compound & symmetry & case & functional & remark & result & lab value \\
\hline
Sc4SiS2 & Cmcm & (011) surface & DFT (r2SCAN) & - & work function φ 2.73 eV & - \\
Sc5Te4Se4 & P2/m & - & r2SCAN+rVV10 & - & ρ 4.93 g/cc; energy above the convex hull of competing phases 105 meV per atom; E_coh 4.78 eV per atom; Fermi-level density of states 0.32 per eV per atom & - \\
Ca3Y2Si3O12 & Ia-3d & - & r2SCAN+U ΔSCF, scaled to measurement & - & estimated energy of the first Ce³⁺ 4f–5d absorption band 2.65 eV & - \\
Cu3Ir4O12 & Im-3 & - & DFT (r2SCAN) & - & theoretical band gap 0.00 eV & - \\
Li2Ni23O24 & P2/m & - & DFT (r2SCAN) & - & ρ 6.62 g/cc; energy above the convex hull of competing phases 34 meV per atom; E_coh 4.83 eV per atom & - \\
K2La2S3 & R-3m & - & r2SCAN+rVV10 & - & ρ 3.29 g/cc; E_coh 4.73 eV per atom; Fermi-level density of states 0.363 per eV per atom & - \\
RuIr2Zn9 (10-10) & P6_3/mmc & - & DFT (r2SCAN) & - & surface energy γ 1.15 J/m2 & - \\
Li2Ba2SrCaSi2N6 & C2/c & - & an estimate of Ce³⁺'s light (r2SCAN+U ΔSCF and a learned potential's force constants) & - & predicted Stokes shift ΔS of the Ce³⁺ activator 0.69 eV; estimated FWHM of each of the two Ce³⁺ emission bands at 300 K 339 meV & - \\
BaPdZn & P63/mmc & - & DFT-PBEsol & - & enthalpy of formation -0.48 eV per atom & - \\
Nd3Ni4As4 & Immm & - & DFT (r2SCAN) & 4f moments left out & magnetic moment per atom 0.00 μB/atom & - \\
PtSi2 & Fm-3m & - & DFT-PBEsol & - & ρ 8.74 g/cc; energy above the convex hull of competing phases -15 meV per atom; Fermi-level density of states 0.29 per eV per atom & - \\
CF-type CaAl2O4 & - & - & DFT (r2SCAN) & - & enthalpy of formation -3.31 eV per atom & CaAl2O4 (P21/c): formation enthalpy -2321.3 kJ/mol (298 K) \\
AcRhSi3 & Cmmm & - & DFT (r2SCAN) & - & shear modulus G 51 GPa; elastic modulus (E) 132 GPa & - \\
Ir4GaGe3 (001) & Pm & - & RPBE & - & E_ads(H) from RPBE -0.57 eV; ΔE_ads(OH) at the RPBE level -0.13 eV; H adsorption energy minus OH adsorption energy (RPBE) -0.44 eV & - \\
GaAlTeO6 & P4_2nm & - & the study of doping limits (r2SCAN, against HSE06's band edges) & - & p-type Fermi level limit above Ev 1.02 eV; n-type doping limit (E_CBM − EF) -0.08 eV & - \\
AcTe3 & P21/m & (001) surface & r2SCAN+rVV10 & - & surface energy γ 0.24 J/m2 & - \\
CuGeSiP3 & Cc & - & DFT (r2SCAN) & - & bulk modulus B 97 GPa & - \\
Rb3Ga6Ge7As4 & F-43m & - & r2SCAN+rVV10 & - & magnetic moment per atom 0.00 μB/atom & - \\
ZnAu3O4 & R-3m & - & r2SCAN+rVV10 & - & theoretical band gap 0.66 eV & - \\
Na2ZnNiO4 & C2/c & - & DFT (r2SCAN) & - & magnetic moment per atom 0.00 μB/atom & - \\
As2S3 & R-3m & - & vdW-DF-cx & - & ρ 4.08 g/cc; energy above the convex hull of competing phases 18 meV per atom & As2S3 (monoclinic, P21/c): density 3.43 g/cm³ \\
Li2GeSe3 & Cmc21 & - & DFT (r2SCAN) & - & mean atomic volume 24.2 Å^3/atom & - \\
Hf2Ru5OsAl4 & P-3m1 & - & DFT (r2SCAN) & - & mean atomic volume 14.6 Å^3/atom & - \\
diopside (CaMgSi2O6) & C2/c & - & DFT (r2SCAN) & - & enthalpy of formation -3.19 eV per atom & formation enthalpy -3206.2 kJ/mol (diopside, 298 K) \\
RbInSbTe & P-1 & - & r2SCAN+rVV10 & - & mean atomic volume 38.6 Å^3/atom & - \\
Rb2CdO2 & I4/mmm & - & hybrid DFT (HSE06) & - & theoretical band gap 3.03 eV & - \\
CaCu2Be2Si & Cmmm & - & DFT-PBEsol & - & ρ 4.49 g/cc; energy above the convex hull of competing phases 78 meV per atom; Fermi-level density of states 0.32 per eV per atom & - \\
Cs2Rb3Na2Ag8V5O20 & I222 & - & r2SCAN+rVV10 & - & m*_DOS,e 1.91 m_e; hole DOS mass 2.32 m_e; closest approach in energy of the next band to the lowest conduction band in the vicinity of the CBM 0.08 eV; lightest principal electron mass 0.90 m_e; energy separation to the next conduction band at the CBM 0.13 eV; smallest energy separation to the next band among states near the valence band maximum 0.16 eV & - \\
LiF & P6_3/mmc & - & DFT (r2SCAN) & - & ρ 2.70 g/cc; energy above the convex hull of competing phases 23 meV per atom; E_coh 4.38 eV per atom & LiF (Fm-3m): density 2.64 g/cm³ (single crystal, 295.4 K), cohesive energy 203.8 kcal/mol \\
NaCaBiWO6 (310) & Pna2_1 & - & DFT (r2SCAN) & - & surface energy γ 0.50 J/m2 & - \\
Ge & I-43m & - & hybrid DFT (HSE06) & - & theoretical smallest direct gap 1.70 eV & - \\
alpha-SrSiO3 (100) & C2/c & - & DFT (r2SCAN) & - & surface energy γ 0.88 J/m2 & - \\